Simulation summary

gas-phase dissociation tBuI → CH3CICH3 + CH3, parent molecule: tert-butyl iodide | PBE0-D3(BJ)//ωB97X-D3(BJ) (remark: not checked against measurements) | bond cleavage energy at 0 K: 3.53 eV
gas-phase dissociation Et2O → CH3CHOCH2CH3 + H, parent molecule: diethyl ether | PBE0-D3(BJ)//ωB97X-D3(BJ) (remark: not checked against measurements) | bond cleavage energy at 0 K: 3.82 eV
removal of one chlorine atom from an isolated SiCl(OH)3 molecule to leave Si(OH)3 | ωB97M-V//ωB97X-D3(BJ) (remark: not checked against measurements) | bond cleavage energy at 0 K: 5.16 eV
removal of one hydrogen atom from an isolated HfH4 molecule to leave HfH3 | ωB97M-V//ωB97X-D3(BJ) (remark: not checked against measurements) | bond cleavage energy at 0 K: 3.39 eV
the gas-phase dissociation NiH → Ni + H | B2GP-PLYP-D3(BJ)//ωB97X-D3(BJ) (remark: not checked against measurements; the double hybrid and the other functionals disagree; spin-contaminated) | bond cleavage energy at 0 K: 1.94 eV
gas-phase dissociation Ga(vinyl)2 → Ga(vinyl) + C2H3 | r2SCAN-D4//ωB97X-D3(BJ) (remark: not checked against measurements) | bond cleavage energy at 0 K: 1.75 eV
symmetric cleavage of gas-phase (COF)2 to give FCO + FCO, parent molecule: oxalyl fluoride | CCSD(T)//ωB97X-D3(BJ) (remark: not checked against measurements) | bond cleavage energy at 0 K: 3.64 eV
removal of PH3 from gaseous W(CO)4(PH3) to leave W(CO)4 | ωB97M-V//ωB97X-D3(BJ) (remark: not checked against measurements) | bond cleavage energy at 0 K: 1.56 eV
gas-phase dissociation CoMe(CO)3 → Co(CO)3 + CH3 | PBE0-D3(BJ)//ωB97X-D3(BJ) (remark: not checked against measurements; the double hybrid and the other functionals disagree; a ground state's spin is unsure) | bond cleavage energy at 0 K: 1.56 eV
removal of PF3 from gaseous CuCl(PF3) to leave CuCl | B2GP-PLYP-D3(BJ)//ωB97X-D3(BJ) (remark: not checked against measurements) | bond cleavage energy at 0 K: 1.73 eV
gas-phase dissociation SbEtCl2 → SbEtCl + Cl | PBE0-D3(BJ)//ωB97X-D3(BJ) (remark: not checked against measurements) | bond cleavage energy at 0 K: 3.47 eV
gas-phase dissociation HfCp2(OMe) → HfCp(OMe) + Cp | ωB97M-V//ωB97X-D3(BJ) (remark: not checked against measurements; spin-contaminated) | bond cleavage energy at 0 K: 4.32 eV
the gas-phase dissociation Au(PH3) → Au + PH3 | CCSD(T)//ωB97X-D3(BJ) (remark: not checked against measurements) | bond cleavage energy at 0 K: 0.86 eV
removal of one bromine atom from an isolated CFBrI molecule to leave CFI | CCSD(T)//ωB97X-D3(BJ) (remark: not checked against measurements) | bond cleavage energy at 0 K: 1.96 eV
gas-phase dissociation AlCpMe2 → AlCpMe + CH3 | PBE0-D3(BJ)//ωB97X-D3(BJ) (remark: not checked against measurements) | bond cleavage energy at 0 K: 3.16 eV
gas-phase dissociation LuMe → Lu + CH3 | PBE0-D3(BJ)//ωB97X-D3(BJ) (remark: not checked against measurements; an atom's spin-orbit lowering may be too small) | bond cleavage energy at 0 K: 3.10 eV